Simulation summary

Formula, Space group, System, Theory, Remark, Result, measured
hcp Re, -, at 10 GPa, DFT-r2SCAN, -, density of states within about 0.2 eV of the Fermi level 0.780 states/eV per atom; mean Fermi velocity 5.901 10⁵ m/s; melting point 3344 K, "Re (ε, P63/mmc) at ambient pressure: melting point 3453 K"
Ce2Pt2CdPb, Cm, biaxially strained by +3% in the (001) plane, DFT-PBE, "doubtful: the average over energy may be far from the value at the Fermi level itself, and can even change the other way", density of states within about 0.2 eV of the Fermi level 2.299 states/eV per atom; spin polarisation near the Fermi level 68.25 %, -
Li3In2, P-3m1, fixed Au3In2 cell, DFT-PBE, doubtful, density of states within about 0.2 eV of the Fermi level 0.337 states/eV per atom, -
L10 NiZn, P4/mmm, "+3% biaxial strain in (001), no Poisson relaxation", WC, -, density of states within about 0.2 eV of the Fermi level 0.342 states/eV per atom; mean Fermi velocity 6.709 10⁵ m/s, -
MnFePtNi, Pmmm, uniaxial strain ∥ [100]: +0.8%, DFT-PBE, -, "density of states within about 0.2 eV of the Fermi level 1.100 states/eV per atom; spin polarisation near the Fermi level -39.23 %; largest spin moment on one atom 3.324 μB; energy relative to the unstrained cell 0.371 meV/atom; uniaxial stress, positive in tension 1.119 GPa", -
hexagonal MoP, -, biaxially strained by +1.2% in the (0001) plane, DFT-PBEsol, -, "density of states within about 0.2 eV of the Fermi level 0.415 states/eV per atom; mean Fermi velocity 5.934 10⁵ m/s; energy relative to the unstrained cell 4.749 meV/atom; mean in-plane stress, positive in tension 4.559 GPa", -
Zn4SSe3, Pmm2, at 2 GPa, rev-vdW-DF2, "doubtful: the average over energy may be far from the value at the Fermi level itself, and can even change the other way", density of states within about 0.2 eV of the Fermi level 0.192 states/eV per atom, -
GeSiCSn, Pmm2, -, DFT (LDA), -, density of states within about 0.2 eV of the Fermi level 0.328 states/eV per atom; mean Fermi velocity 7.511 10⁵ m/s, -
PtIr3, P2/m, -, LAK, -, density of states within about 0.2 eV of the Fermi level 1.149 states/eV per atom; mean Fermi velocity 5.219 10⁵ m/s, -
Zn3P2, Pn-3m, -, SCAN, -, density of states within about 0.2 eV of the Fermi level 0.083 states/eV per atom, -
AgCo2Ni, P4mm, fixed FeCo2Ni cell, revTPSS, -, density of states within about 0.2 eV of the Fermi level 0.845 states/eV per atom; mean Fermi velocity 3.403 10⁵ m/s; spin polarisation near the Fermi level -64.86 %; largest spin moment on one atom 1.630 μB, -
LiIrZn2, Fm-3m, -, DFT-r2SCAN, -, density of states within about 0.2 eV of the Fermi level 0.264 states/eV per atom; mean Fermi velocity 9.485 10⁵ m/s, -
HfTi2IrSi4, Pm, +1.5% biaxial strain in the (001) plane, LAK, -, density of states within about 0.2 eV of the Fermi level 0.436 states/eV per atom, -
LiScCu2O4, P4/mmm, -, optB88-vdW, -, density of states within about 0.2 eV of the Fermi level 0.204 states/eV per atom, -
B1 ScN, -, -, rev-vdW-DF2, -, density of states within about 0.2 eV of the Fermi level 0.021 states/eV per atom, -
WPF, P-6m2, -, r2SCAN+rVV10, -, density of states within about 0.2 eV of the Fermi level 0.845 states/eV per atom, -
Ni3PdGe4, Pm, -, PW91, -, density of states within about 0.2 eV of the Fermi level 0.318 states/eV per atom, -
TaWO4, Cmmm, -, PW91, -, density of states within about 0.2 eV of the Fermi level 0.505 states/eV per atom, -
Co2PtPd, Cmmm, uniaxial strain ∥ [001]: +2%, DFT-PBE, -, "density of states within about 0.2 eV of the Fermi level 1.266 states/eV per atom; mean Fermi velocity 2.953 10⁵ m/s; spin polarisation near the Fermi level -71.52 %; largest spin moment on one atom 1.917 μB; uniaxial stress, positive in tension 5.271 GPa", -
TiTaW2N4, P2/m, at 2.5 GPa, DFT-PBEsol, -, density of states within about 0.2 eV of the Fermi level 0.524 states/eV per atom, -
ScAs, Fm-3m, fixed HoAs cell, DFT-PBE, -, density of states within about 0.2 eV of the Fermi level 0.135 states/eV per atom, -
Yb2RbTlS2Se2, R3m, -, DFT-PBEsol, doubtful, density of states within about 0.2 eV of the Fermi level 1.630 states/eV per atom, -
PtAu, P-6m2, biaxially strained by +1.5% in the (0001) plane, revPBE, doubtful, density of states within about 0.2 eV of the Fermi level 0.577 states/eV per atom; energy relative to the unstrained cell 6.564 meV/atom, -
TiMoN2, P63/mmc, at 16 GPa, DFT-r2SCAN, -, density of states within about 0.2 eV of the Fermi level 0.582 states/eV per atom, -
Ag3Sn, P-6m2, at 10 GPa, PBE+D3, -, density of states within about 0.2 eV of the Fermi level 0.254 states/eV per atom; mean Fermi velocity 12.88 10⁵ m/s, -
BiFeO2S, Pmm2, -, rev-vdW-DF2, -, density of states within about 0.2 eV of the Fermi level 0.505 states/eV per atom; spin polarisation near the Fermi level -18.51 %; largest spin moment on one atom 2.752 μB, -
half-Heusler DyPtBi, -, -, DFT-PBE, -, density of states within about 0.2 eV of the Fermi level 2.683 states/eV per atom; mean Fermi velocity 0.571 10⁵ m/s; spin polarisation near the Fermi level -91.56 %; largest spin moment on one atom 4.743 μB, -
YGaTl, P-62m, -, DFT (LDA), -, density of states within about 0.2 eV of the Fermi level 0.636 states/eV per atom, -
MnFe3, P4/mmm, -, DFT (LDA), -, density of states within about 0.2 eV of the Fermi level 1.115 states/eV per atom; mean Fermi velocity 2.414 10⁵ m/s; spin polarisation near the Fermi level 40.14 %; largest spin moment on one atom 2.198 μB, -
La2VMoN4, P-6m2, biaxially strained by +1% in the (0001) plane, DFT-PBEsol, -, "density of states within about 0.2 eV of the Fermi level 0.382 states/eV per atom; energy relative to the unstrained cell 2.035 meV/atom; mean in-plane stress, positive in tension 2.992 GPa", -
Nd2AlGaO6, R-3, +3% biaxial strain in the (0001) plane, DFT-PBEsol, -, "density of states within about 0.2 eV of the Fermi level 1.494 states/eV per atom; spin polarisation near the Fermi level 100 %; largest spin moment on one atom 2.844 μB; energy relative to the unstrained cell 44.70 meV/atom; mean in-plane stress, positive in tension 11.56 GPa", -
Co3NiSi4, R3, at 12 GPa, DFT-r2SCAN, -, density of states within about 0.2 eV of the Fermi level 0.370 states/eV per atom, -